SnTa<sub>2</sub>O<sub>6</sub>(0001) slab [P-31m] by DFT-r2SCAN => ionization energy 5.65 eV
wurtzite AlP(10-10) slab [P6<sub>3</sub>mc] by r2SCAN+rVV10 => ionization energy 5.91 eV
NaSbTe<sub>2</sub>(10-14) slab [R-3m] by r2SCAN+rVV10 => ionization energy 4.71 eV
CdAl<sub>2</sub>O<sub>4</sub>(100) slab [Pnma] by DFT-r2SCAN => ionization energy 4.90 eV
BaHfTe<sub>3</sub>(101) slab [Pnma] by DFT-r2SCAN => ionization energy 4.77 eV
Ge(100) slab by DFT-r2SCAN => ionization energy 4.83 eV [experiment: Ge (Fd-3m): ionisation energy 4.8 eV (vacuum-cleaved surface)]
MnAl<sub>6</sub>C<sub>5</sub>(100) slab [P2/c] by DFT-r2SCAN => ionization energy 3.77 eV
wurtzite-derived ZnSiN<sub>2</sub>(110) slab by DFT-r2SCAN => ionization energy 5.04 eV